First-principles data

W3VS7Te [P1], Ta substituting for W (next to 6 S), 1 in 6 | rVV10 (remark: doubtful: it relaxed to a cell whose proportions differ from the given one's by over 8%) | density of states within about 0.4 eV of the Fermi level 0.448 states/eV per atom
tetragonal Zr5Te4 [#87], substitutional In on the Zr site (12-fold site), site fraction 1/15 | r²SCAN | density of states within about 0.4 eV of the Fermi level 0.543 states/eV per atom
orthorhombic ordered Ta1.5Nb0.5WRu [#25] | GGA-PBEsol | density of states within about 0.4 eV of the Fermi level 0.565 states/eV per atom
La2Pt3NiGa4 [P-4m2], neutral Ni-on-Pt antisite (4-fold site), 30-atom cell | WC | density of states within about 0.4 eV of the Fermi level 0.702 states/eV per atom
orthorhombic Al3Ti2Hf2 [#65], neutral Al-on-Hf antisite defect, 28-site supercell | r2SCAN+SOC | density of states within about 0.4 eV of the Fermi level 0.595 states/eV per atom
trigonal Ge2Si5C5 [#156], neutral native Si interstitial, 48-site supercell | GFN1-xTB (tight binding) | density of states within about 0.4 eV of the Fermi level 0.127 states/eV per atom
TiTa5C3 [R3] | mBEEF | density of states within about 0.4 eV of the Fermi level 0.460 states/eV per atom
rhombohedral Sn2Ni3Au2 [#166], neutral native Au interstitial, 28-site supercell | MS-B86bl | density of states within about 0.4 eV of the Fermi level 0.462 states/eV per atom
monoclinic NiCdPd10 [#12] | r2SCAN+rVV10 | density of states within about 0.4 eV of the Fermi level 1.071 states/eV per atom | spin polarisation near the Fermi level -30.23 % | largest spin moment on one atom 1.304 μB
monoclinic In2Pd4SnSbBi2 [#8] | LDA | density of states within about 0.4 eV of the Fermi level 0.399 states/eV per atom
CuInCr4Se8 [I-4m2], Cl substituting for Se (next to 3 Cr and 1 Cu), 1 in 16 | GGA-PBEsol | density of states within about 0.4 eV of the Fermi level 0.280 states/eV per atom | spin polarisation near the Fermi level 36.35 % | net spin moment of the cell 24.09 μB | largest spin moment on one atom 2.979 μB
trigonal In3RhLa3Si2 [#157], neutral In-on-La antisite defect, 27-site supercell | vdW-DF3-opt1 (remark: doubtful: the average over energy may be far from the value at the Fermi level itself, and can even change the other way) | density of states within about 0.4 eV of the Fermi level 0.476 states/eV per atom
trigonal Al3Ga3N5As [#156], neutral vacancy on the Al sublattice (site 3 of 3), 48-site supercell | r²SCAN | density of states within about 0.4 eV of the Fermi level 0.070 states/eV per atom
tetragonal Rh2CaGe2 [#129] | HISS | density of states within about 0.4 eV of the Fermi level 0.346 states/eV per atom
monoclinic Sb8Te3 [#12], substitutional S on the Te site (6-fold site), site fraction 1/9 | HSE06+D3(BJ) (remark: doubtful) | density of states within about 0.4 eV of the Fermi level 0.125 states/eV per atom
rhombohedral AlPd4YMg2 [#166] | MS-PBEl | density of states within about 0.4 eV of the Fermi level 0.392 states/eV per atom
Sc2BiS [R-3m], W substituting for Bi, 1 in 7 | HISS | density of states within about 0.4 eV of the Fermi level 0.415 states/eV per atom
α-tin, Mo on a lattice site, site fraction 1/32 | HSE (remark: doubtful: the average over energy may be far from the value at the Fermi level itself, and can even change the other way) | density of states within about 0.4 eV of the Fermi level 0.063 states/eV per atom | spin polarisation near the Fermi level 48.69 %
Cr2Ni9Sn [P4/mmm], neutral Sn-on-Ni antisite (site 1 of 4), 48-atom cell | r²SCAN | density of states within about 0.4 eV of the Fermi level 1.004 states/eV per atom | spin polarisation near the Fermi level 45.80 % | net spin moment of the cell 20.31 μB | largest spin moment on one atom 2.662 μB
C54 titanium disilicide [#70], substitutional Mg on the Ti site, 6.25% Mg doping | HSE | density of states within about 0.4 eV of the Fermi level 0.256 states/eV per atom
Ag5Al [P4/mmm] | mBEEF | density of states within about 0.4 eV of the Fermi level 0.271 states/eV per atom
beta-AuTi3, substitutional Nb on the Au site, site fraction 1/8 | HSE | density of states within about 0.4 eV of the Fermi level 0.797 states/eV per atom
Ca5Ir3O12 [P-62m] | r²SCAN | density of states within about 0.4 eV of the Fermi level 0.501 states/eV per atom
Hf8C5N3 [R-3m] | HISS | density of states within about 0.4 eV of the Fermi level 0.157 states/eV per atom
monoclinic Ga3Ag2Y2 [#12] | HSE | density of states within about 0.4 eV of the Fermi level 0.360 states/eV per atom
monoclinic AuSrSbSe3 [#11], substitutional Y on the Sr site, site fraction 1/4 | r2SCAN+SOC | density of states within about 0.4 eV of the Fermi level 0.154 states/eV per atom
cubic Co4RhTi [#216] | AM05 | density of states within about 0.4 eV of the Fermi level 1.292 states/eV per atom | spin polarisation near the Fermi level -56.79 % | largest spin moment on one atom 1.496 μB
tetragonal ordered Mg0.5Zn0.5Rh2Ga [#123], neutral vacancy on the Ga sublattice (site 2 of 2), 32-site supercell | r²SCAN | density of states within about 0.4 eV of the Fermi level 0.430 states/eV per atom
tetragonal Rh4Mg8Ca [#139], substitutional Pd on the Rh site, 25% Pd doping | HSE (remark: doubtful: the average over energy may be far from the value at the Fermi level itself, and can even change the other way) | density of states within about 0.4 eV of the Fermi level 0.327 states/eV per atom
trigonal Pd2SbTe3 [#147], substitutional Bi on the Sb site, site fraction 1/6 | LAK | density of states within about 0.4 eV of the Fermi level 0.439 states/eV per atom
rhombohedral Sn2Mg [#155] | MS-PBEl (remark: doubtful) | density of states within about 0.4 eV of the Fermi level 0.426 states/eV per atom
PtNi2Cu4 [R3m], Co substituting for Cu (next to 6 Cu, 3 Ni and 3 Pt), 25% Co | GGA-PBEsol | density of states within about 0.4 eV of the Fermi level 0.882 states/eV per atom | largest spin moment on one atom 1.793 μB